Compound, Space group, System, Functional, Remark, Isotropic ⁸⁹Y hyperfine coupling a [MHz], Axial ⁸⁹Y hyperfine coupling b (A∥ = a + 2b) [MHz]
cubic yttrium sesquioxide, Ia-3, "calcium–fluorine defect pair (Ca_Y–F_O), charge -1, spin 1/2, on the Y site with 6 O at a mean 2.28 Å, about C1 symmetry, nucleus: Y with 5 O at 2.22 to 2.33 Å and 1 F at 2.42 Å, 4.0 Å from the atom with the most spin", r2SCAN on HSE06 geometries, "hardly checked against measurements for such a metal; the orbital term is left out, and may be large; the isotropic part lacks core polarization", -31.5, -3.76